When W diffusion along the Σ13 (31-40)[0001] symmetric tilt grain boundary in hcp Ru is calculated with r2SCAN (remark: this method missed its lab check; may depend on the cell's width), the activation energy in the easiest direction minus the bulk value is -2.24 eV and the effective boundary activation energy with segregation, Q_gb + E_seg, minus the bulk activation energy (lowest-Q direction) is -2.59 eV.
When Re diffusion along the coincidence-site-lattice interface between Mo(110) and Ti-terminated TiN(111) (lattices matched 14:13 by surface cells, in-plane rotation 0.8°, TiN lattice strained to fit by 0.2% and -2.7%) is calculated with RPBE (remark: the same calculation in r2SCAN missed its lab check; an idealized interface; may depend on the cell's width), the activation energy in the easiest direction minus the bulk value is -0.21 eV and the effective boundary activation energy with segregation, Q_gb + E_seg, minus the bulk activation energy (lowest-Q direction) is -0.50 eV.
When diffusion of Si along a Σ9 (114)[11̄0] symmetrical tilt grain boundary in body-centred cubic Mo is calculated with r2SCAN (remark: this method missed its lab check; may depend on the cell's width), the activation energy in the easiest direction minus the bulk value is -2.04 eV and the effective boundary activation energy with segregation, Q_gb + E_seg, minus the bulk activation energy (lowest-Q direction) is -3.36 eV.
When Cl diffusion along the Σ13 (431)[-111] symmetric tilt grain boundary in fcc Cu is calculated with RPBE (remark: the same calculation in r2SCAN missed its lab check; may depend on the cell's width), the activation energy in the easiest direction minus the bulk value is -0.14 eV and the effective boundary activation energy with segregation, Q_gb + E_seg, minus the bulk activation energy (lowest-Q direction) is -1.23 eV.